Simulation summary

r2SCAN+rVV10 predicts that the clean Ag(111) surface after uptake of 1.2 S atoms/nm² (simulation cell with a 0.86 nm² cross-section parallel to the surface) (remark: from a provisional projection) has a mean ICOHP of the intact Ag–Ag back bonds before modification, for surface Ag bonded to 1 S of the added atoms of -0.62 eV and an average back-bond ICOHP to Ag after surface modification (unbroken bonds, surface Ag with 1 added S) of -0.55 eV.